Simulation summary

formula  space group  theory  result
monoclinic HfPaNa<sub>2</sub>Te<sub>4</sub>  P2/m  r2SCAN+rVV10  magnetic moment on the protactinium atom 1.35 μB; magnetic moment on the hafnium atom 0.44 μB
Fe14RuIr  Cmmm  r²SCAN  magnetic moment on the ruthenium atom 0.79 μB; magnetic moment on the iridium atom 0.64 μB
Na2TaCl6  P21/c  r2SCAN+rVV10  magnetic moment on the tantalum atom 0.55 μB
YCoAsH  P4/nmm  r²SCAN  magnetic moment on the cobalt atom 0.84 μB
tetragonal Au<sub>2</sub>RhNi  P4mm  r²SCAN  magnetic moment on the nickel atom 0.95 μB; magnetic moment on the rhodium atom 0.92 μB
tetragonal Pt<sub>3</sub>RhNi<sub>2</sub>  P4/mmm  r²SCAN  magnetic moment on the nickel atom 1.01 μB; magnetic moment on the rhodium atom 0.97 μB
tetragonal CrNiMg<sub>30</sub>O<sub>32</sub>  P4/mmm  r2SCAN+U  magnetic moment on the nickel atom 1.69 μB; magnetic moment on the chromium atom 3.17 μB
rhombohedral CeLa<sub>3</sub>Cs<sub>4</sub>Te<sub>8</sub>  R-3m  r2SCAN+rVV10  magnetic moment on the cerium atom 1.04 μB
trigonal Rb<sub>3</sub>SrB<sub>2</sub>O<sub>6</sub>  P-3m1  r²SCAN  magnetic moment on the oxygen atom 0.11 μB
monoclinic PuLiK<sub>2</sub>Cl<sub>6</sub>  P2<sub>1</sub>/c  r2SCAN+rVV10  magnetic moment on the plutonium atom 4.70 μB
monoclinic Pd<sub>2</sub>RhLa<sub>8</sub>  C2/m  r²SCAN  magnetic moment on the rhodium atom 0.04 μB
Rb2(O2)F2  P21/c  r²SCAN  magnetic moment on the oxygen atom 0.57 μB
Ti2MnFeIr2Al2  P-4m2  r²SCAN  magnetic moment on the titanium atom 0.08 μB; magnetic moment on the manganese atom 3.49 μB; magnetic moment on the iron atom -1.83 μB
YRuZn4  F-43m  r²SCAN  magnetic moment on the ruthenium atom 0.32 μB
Na2UZr2S6  C2/m  r²SCAN  magnetic moment on the uranium atom 2.27 μB; magnetic moment on the zirconium atom 0.22 μB
rhombohedral PuNa2RbBr6  R3  r2SCAN+rVV10  magnetic moment on the plutonium atom 4.81 μB